Simulation summary

With r2SCAN+D3(BJ), we obtain for the titanium molybdenum rhenium sulfide TiMoReS6 (Cm) (ε_[100] = +1.2%, uniaxial) a unit cell dimension a of 15.44 angstrom, a unit cell dimension b of 3.190 angstrom, a c of 7.056 angstrom, a crystallographic density Dx of 5.357 g/cm³, a mean nearest-neighbor separation of 2.387 angstrom and a min. Mo–1NN distance of 2.393 angstrom. Calculations on Pb5Si4C3 (Pm) with DFT-r2SCAN yield an enthalpy of formation of 0.7 eV atom⁻¹. With PET-MAD-S 1.6 (machine-learned potential), we obtain for Sr2CN2H2 (P-3m1) (remark: without LO-TO splitting) a highest phonon wavenumber at q = 0 (without LO–TO splitting) of 2074 cm^-1. Calculations on Ga2Al2BAs5 (R3m) (ε_[0001] = -3.6%, uniaxial) with DFT-HSE06 yield a cell volume per atom of 21 Å3/atom.